orthorhombic YMgInAl (Pmmm) / DFT-r2SCAN / bare Drude plasma energy: 5.05 eV / lowest unscreened intraband plasma energy over electric-field directions: 4.93 eV / lowest plasmon frequency: 12.95 eV / localised surface plasmon Q factor (−ε_1/ε_2) for 633 nm light: 0.00 / solar-weighted absorptance of an optically thick sample: 40 % / visible light transmission (VLT) through a 10 nm film: 15 %
tetragonal La2MgAl2 (P4/mbm) / DFT-r2SCAN / bare Drude plasma energy: 2.68 eV / lowest unscreened intraband plasma energy over electric-field directions: 2.16 eV / lowest plasmon frequency: 11.79 eV / localised surface plasmon Q factor (−ε_1/ε_2) for 633 nm light: 0.14 / solar-weighted absorptance of an optically thick sample: 41 % / visible light transmission (VLT) through a 10 nm film: 24 %
orthorhombic V2WFe (Pmma) / DFT-r2SCAN / bare Drude plasma energy: 4.92 eV / lowest unscreened intraband plasma energy over electric-field directions: 4.59 eV / lowest plasmon frequency: 23.11 eV / localised surface plasmon Q factor (−ε_1/ε_2) for 633 nm light: 0.08 / solar-weighted absorptance of an optically thick sample: 37 % / visible light transmission (VLT) through a 10 nm film: 17 %
tetragonal LaIr4In2Ge4 (I-42m) / DFT-r2SCAN / bare Drude plasma energy: 2.32 eV / lowest unscreened intraband plasma energy over electric-field directions: 1.43 eV / lowest plasmon frequency: 16.35 eV / solar-weighted absorptance of an optically thick sample: 56 % / visible light transmission (VLT) through a 10 nm film: 22 % / spectral width of the hyperbolic regime: 0.12 eV
SrCoGa4 (Pmma) / DFT-r2SCAN / bare Drude plasma energy: 3.74 eV / lowest unscreened intraband plasma energy over electric-field directions: 3.20 eV / lowest plasmon frequency: 13.65 eV / solar-weighted absorptance of an optically thick sample: 44 % / visible light transmission (VLT) through a 10 nm film: 18 % / spectral width of the hyperbolic regime: 0.00 eV
hexagonal Ti5Pt3O (P63/mcm) / DFT-r2SCAN / bare Drude plasma energy: 2.73 eV / lowest unscreened intraband plasma energy over electric-field directions: 2.17 eV / lowest plasmon frequency: 12.06 eV / localised surface plasmon Q factor (−ε_1/ε_2) for 633 nm light: 0.02 / solar-weighted absorptance of an optically thick sample: 43 % / visible light transmission (VLT) through a 10 nm film: 23 %
tetragonal Ca3Ni4Si4N3 (I4/mmm) / DFT-r2SCAN / bare Drude plasma energy: 2.64 eV / lowest unscreened intraband plasma energy over electric-field directions: 1.40 eV / lowest plasmon frequency: 15.60 eV / solar-weighted absorptance of an optically thick sample: 55 % / visible light transmission (VLT) through a 10 nm film: 51 % / spectral width of the hyperbolic regime: 0.00 eV
tetragonal Ti4PdAl (P4/mmm) / DFT-r2SCAN / bare Drude plasma energy: 3.97 eV / lowest unscreened intraband plasma energy over electric-field directions: 2.63 eV / lowest plasmon frequency: 15.70 eV / localised surface plasmon Q factor (−ε_1/ε_2) for 633 nm light: 0.21 / solar-weighted absorptance of an optically thick sample: 40 % / visible light transmission (VLT) through a 10 nm film: 20 %